Simulation summary

[r2SCAN] InPdRhLi [F4̄3m]: intensity reflection coefficient at 450 nm = 53 %, intensity reflection coefficient at 550 nm = 59 %, intensity reflection coefficient at 633 nm = 60 %, intensity reflection coefficient at 650 nm = 60 %
[r2SCAN] tetragonal palladium(II) oxide [P4₂/mmc]: intensity reflection coefficient at 450 nm = 41 %, intensity reflection coefficient at 550 nm = 40 %, intensity reflection coefficient at 633 nm = 36 %, intensity reflection coefficient at 650 nm = 39 %
[r²SCAN+rVV10] Y₂As [Cmcm]: intensity reflection coefficient at 450 nm = 30 %, intensity reflection coefficient at 550 nm = 39 %, intensity reflection coefficient at 633 nm = 42 %, intensity reflection coefficient at 650 nm = 43 %
[r2SCAN] Sc3Ir7P4 [C2/m]: intensity reflection coefficient at 450 nm = 50 %, intensity reflection coefficient at 550 nm = 49 %, intensity reflection coefficient at 633 nm = 50 %, intensity reflection coefficient at 650 nm = 50 %